ordered W0.5Mo0.5Se2 [Pmma], under biaxial strain of -2% in the (100) plane by PBE+D3(BJ) → lattice constant a 12.84 Å, lattice constant b 3.212 Å, lattice constant c 5.563 Å, density 8.621 g/cm³, mean distance to the nearest neighbour 2.517 Å, shortest distance from W to its first shell of neighbours 2.517 Å
ordered Al0.5Ga1.5O3 [Cm], uniaxial strain ε = -1% along [001] by GGA-PBE → lattice constant a 12.37 Å, lattice constant b 3.039 Å, lattice constant c 5.780 Å, density 5.224 g/cm³, mean distance to the nearest neighbour 1.876 Å, shortest distance from Ga to its first shell of neighbours 1.849 Å